Calculated properties

LaPdCd [P-62m], r2SCAN structure by r²SCAN with spin–orbit coupling -> ⟨v_F⟩ 4.07 ×10⁵ m/s
loss of one H atom from adsorbed W(CH3) to the surface, forming W(CH2)* and H*, on Si-terminated WSi2(112) in the tetragonal phase by r²SCAN+rVV10//rev-vdW-DF2 (remark: this method puts whole depositions too far uphill) -> reaction energy relative to isolated adsorbed species, without coadsorbate interactions -0.09 eV
gaseous InH(NMe2)⁺, cation of: (dimethylamido)hydridoindium by ωB97M-V//ωB97X-D3(BJ) -> ground-state spin multiplicity (2S + 1) 1
Sn–O bond cleavage in Sn(OH)3-OSn(OH)3 (SnO2 cluster model) by HF2⁻ and NH4⁺ in aqueous solution, 3 further explicit waters, etchant at 1 mol/L, its parts already together, a path on which the metal first binds the new group by ωB97M-V/SMD//B3LYP-D4 (remark: this method missed its lab check; includes the metal's uptake of water; the metal may hold too few waters; forms with a further bridge, which can be much lower, were left out) -> ΔG(separated reactants → product complex) at 25 °C -101.7 kJ/mol
zinc-blende ZnSe [F-43m], Mg substituting for Zn (MgZn) by HSE06 hybrid DFT -> nearest-neighbour Mg–Se distance, charge state 0 2.51 Å, Δr(Mg) from the lattice site, q = 0 0.01 Å
isolated Mg adatom on clean Ta-terminated θ-TaN(0001) by rev-vdW-DF2 (remark: the same calculation in r2SCAN+rVV10 missed its lab check on barriers) -> adatom migration barrier for hopping in the most favorable direction 0.135 eV
RuCl2(CO)(ads) on Cl-precovered Ru(0001) with an Cl areal density of 5.9 × 10^14 cm⁻², 1.02 nm² cell by r²SCAN+rVV10//rev-vdW-DF2 (remark: the same calculation in rev-vdW-DF2 missed its lab check on clean surfaces; an adsorbed state may be short-lived) -> E_form (ref. Ru(s), CH4(g), H2O(g), HCl(g), H2(g)) 1.14 eV, change in E_ads with respect to the pristine surface (positive = less strongly bound) 1.85 eV
decomposition of *SiH3SiH2SiH2 to *SiH3SiH2 and *SiH2 over ScSi(010) terminated by both Sc and Si (lattice constants c < a < b) by harmonic transition-state theory on rev-vdW-DF2 (remark: this method missed its lab check on barriers; the program warned about an electronic state) -> log10 k_fwd (s⁻¹) at 200 °C 7.1, log10 k_fwd (s⁻¹) at 300 °C 8.1, log10 k_fwd (s⁻¹) at 400 °C 8.8, log10(k_rev/s⁻¹) at 300 °C, per site at unit coverages 3.6
SrOs2P2 [I4/mmm], r2SCAN structure by LAK -> specific Sharvin conductance, (001) plane 0.272 ×10¹⁵ S/m², specific Sharvin conductance, (100) plane 0.412 ×10¹⁵ S/m², specific Sharvin conductance, (110) plane 0.395 ×10¹⁵ S/m², specific Sharvin conductance, (101) plane 0.403 ×10¹⁵ S/m², specific Sharvin conductance, (111) plane 0.389 ×10¹⁵ S/m²
amorphous phase of In-Ga-Zn-O with 2:1:1 cation stoichiometry, Ga atom (bonded to 4 O; 3.70 Å from the defect) at an O vacancy (charge 0; the missing O was bonded to 1 In, 1 Ga and 1 Zn; nearest metals Ga at 1.5 Å, In at 1.9 Å, Zn at 2.5 Å, Ga at 3.4 Å and Zn at 3.5 Å) by LAK on r²SCAN geometries (remark: such values missed their lab check; a learned potential made the glass; the sign means little, as η is near 1) -> nuclear quadrupole coupling constant C_Q of ⁷¹Ga -9.4 MHz
amorphous phase of In-Ga-Zn-O with 4:2:3 cation stoichiometry, In atom (with a share of the trapped electrons; neighbours O at 2.11, 2.12, 2.17 and 2.20 Å; nearest metal Zn at 2.60 Å; 2.17 Å from the defect) at an O vacancy holding one H (charge -1; as H on metal; the missing O was bonded to 1 In, 1 Ga and 2 Zn; nearest metals Zn at 1.6 Å, In at 2.0 Å, In at 2.2 Å, Zn at 2.3 Å and Ga at 3.0 Å) by LAK ΔSCF on r²SCAN geometries (remark: not checked against measurements; a learned potential made the glass; it may ionize in a larger cell; metals trap two of the electrons, and in HSE06 such forms are almost never as stable as charge +1; without the cell's charged background, about 0.2 eV higher per unit of positive charge) -> In 3d BE shift vs. mean In BE of the defect-free film -0.10 eV
Rh [Fm-3m], indium on the rhodium sublattice at the γ_us configuration for (111) slip by 1/6[11-2] by r2SCAN meta-GGA -> Bader charge of In at the site nearest the fault plane 0.79 e, nearest-neighbour distance of In at the site closest to the fault plane 2.688 Å, Bader charge of In far from the fault 0.81 e, distance between In and its closest neighboring atom, far from the fault 2.729 Å, relaxation volume at a bulk-like site far from the fault plane 5.3 Å^3
ferroelectric orthorhombic HfO2, oxygen divacancy (VO–VO), charge +1, spin 1/2, on the O site with 3 Hf at a mean 2.10 Å and the O site with 4 Hf at a mean 2.18 Å, about C1 symmetry, nucleus: Hf with 5 O at 2.01 to 2.20 Å, 3.92 Å from the atom with the most spin by DD-PBE0 on HSE06 geometries (remark: hardly checked against measurements for such a metal; the electron may be partly the host's own; the orbital term is left out, and may be large; the isotropic part lacks core polarization) -> ¹⁷⁷Hf Fermi contact hyperfine interaction -30.6 MHz, ¹⁷⁷Hf anisotropic hyperfine parameter b (A∥ = a + 2b) 6.83 MHz
TlCu2Se2 [I4/mmm], r2SCAN structure by LAK -> a-axis ρ₀λ figure of merit in the constant-mean-free-path approximation 17.4 ×10⁻¹⁶ Ω m², ρ₀λ product along c (constant mean free path approximation) 70.7 ×10⁻¹⁶ Ω m², ρλ product (constant mean free path, from the direction-averaged conductivity) 23.2 ×10⁻¹⁶ Ω m²
A-type La2O3, lanthanum–oxygen divacancy (VLa–VO), charge -2, spin 1/2, on the O site with 4 La at a mean 2.39 Å, about Cs symmetry, nucleus: La with 7 O at 2.35 to 2.71 Å, 3.95 Å from the atom with the most spin, mean of 2 alike by r²SCAN on HSE06 geometries -> Voronoi spin population of the atom 0.002 electrons
TiCl2* → TiCl* + Cl* on Si-terminated TiSi(210) (b < c < a) by rev-vdW-DF2 -> breaking Ti-Cl bond distance at the TS 3.78 Å, imaginary frequency of the transition state (magnitude, rigid slab) 24 cm-1, q_Bader(ads) at the TS -0.31 e, ZPE difference between transition state and initial state -0.02 eV
α-AlF3 [R-3c], O substituting for F (OF) by DD-RSH-CAM (remark: this method missed its lab check on levels) -> ZPL position for hole capture by a center of charge -1 8.91 eV, structural relaxation energy after a defect of charge -1 captures a hole 2.07 eV, average phonon energy for hole capture in charge state -1 85 meV, lower bound on the HR factor for hole capture at charge -1 24.5, crossing-point barrier for nonradiative multiphonon hole capture by the center in charge state -1 5.65 eV, free-to-bound emission peak (radiative hole capture, initial q = -1) 6.84 eV
WC [P-6m2] by r2SCAN meta-GGA -> DOS_bulk(E_F) 0.135 states/(eV atom)
Cu2Al3 [P-3m1], Cu-on-Al antisite (CuAl), the 1a Al site by RPBE + dilute-defect thermodynamics (remark: not checked against measurements; defects are too plentiful for the dilute model) -> low-T effective defect formation energy, E_f^eff, for the on-stoichiometry crystal 0.20 eV
amorphous In-Ga-Zn oxide (In:Ga:Zn = 2:1:2), O atom (bonded to 3 In; 2.86 Å from the defect) at interstitial H (charge +1; as a hydroxyl; nearest metals In at 2.6 Å, Zn at 2.7 Å, In at 2.7 Å, In at 2.7 Å and In at 2.8 Å) by r2SCAN meta-GGA (remark: such values missed their lab check; a learned potential made the glass) -> ¹⁷O QCC (C_Q) 3.97 MHz, EFG asymmetry parameter η 0.63
[Ga(NCS)(H2O)5]²⁺ in aqueous solution, octahedral, singlet, ligand bound by 1 N; ligand, in any protonation state: thiocyanate by ωB97M-V/SMD//B3LYP-D4 with no outer waters -> intrinsic atomic orbital (IAO) charge of the Ga atom 1.37 e, NCS ligand group charge from intrinsic atomic orbital analysis -0.59 e, mean net charge per inner-sphere water molecule in the intrinsic atomic orbital basis 0.24 e, IAO charge on the most positive H 0.454 e
ZnInGaO4 [R3m], As substituting for Ga (AsGa), ordered model, charge +2, no free-carrier scattering, 1e20 defects/cm³, averaged over directions by HSE06 (partly with r²SCAN force constants) + T-matrix and Boltzmann transport (remark: the same calculation in r2SCAN missed its lab check on dopants that give free carriers; the defect's scattering is probably a little low; the real, disordered material conducts heat much less well; probably a little high, from the phonon mesh) -> decrease in the lattice contribution to the thermal conductivity at 300 K 11 %, excess thermal resistivity at 300 K 4.7 m K/kW
amorphous InGaO_x (In/Ga = 1/5), O atom (bonded to 2 In and 2 Ga at 1.93 to 2.22 Å), defect-free, quenched sample 2 by r²SCAN with semicore states (remark: such values missed their lab check; a learned potential made the glass) -> ¹⁷O QCC (C_Q) 3.78 MHz
ferroelectric orthorhombic phase of HfO2 with 50% Zr on cation sites, the dopants filling neighbouring cation layers perpendicular to [010] one after another, stress-free, Hf16Zr16O64 cell, single domain, axis 1 the long one and 3 along the polarization as counted from fluorite by DFT-LDA (remark: not checked against measurements) -> d33 -3.0 pm/V, d31 -1.1 pm/V, d32 -2.3 pm/V, d15 -1.7 pm/V, d24 8.1 pm/V, effective thin-film piezoelectric constant d33,f, clamped in plane, along c -4.18 pm/V